Simulation summary

formula & space group & functional & mean nearest-neighbour (NN) distance of aluminum for a coordination number of 12 [Å] & mean nearest-neighbour (NN) distance of indium for a coordination number of 12 [Å] \\
\hline
monoclinic Mg$_2$RhAlIn$_2$ & C2/m, No. 12 & r²SCAN & 2.983 & 2.994 \\